Simulation summary

| Compound | Case | Functional | Remark | E<sub>f</sub>(E<sub>F</sub>,electrode) relative to molecular N<sub>2</sub> and molecular O<sub>2</sub> [eV] |
|---|---|---|---|---|
| substitutional N at the O site in an amorphous HfO<sub>2</sub> stack between TiN(001) electrodes | 2.4 Å from the outermost electrode layer at interface 1, site with 2 Hf + 1 Ti nearest neighbours, areal density 8.6×10¹³ cm⁻² | GGA-PBEsol | one site in one model; includes another atom's leaving its site; includes a wider rearrangement of the stack; not checked against measurements | 1.71 |